Computed values

With HSE06 on r2SCAN geometries, we obtain for a Ga atom (bonded to 4 O; 3.99 Å from the defect) at interstitial H (charge -1; as a hydroxyl; nearest metals Zn at 2.4 Å, Ga at 2.5 Å, Ga at 2.5 Å, In at 2.7 Å and Zn at 3.2 Å) in amorphous InGaZnO4 (remark: such values missed their lab check; a learned potential made the glass; metals trap two of the electrons, and in HSE06 such forms are almost never as stable as charge +1; includes a lasting rearrangement of the glass) a ⁷¹Ga quadrupole coupling C_Q (eQV_zz/h) of 13.6 MHz.